Calculated properties

LDA predicts that MgSb2 (I4/mcm) has a formation energy of -0.06 eV atom⁻¹.
r2SCAN+D3(BJ) predicts that HgZn2S3 (P3m1) has a formation energy of -0.76 eV atom⁻¹.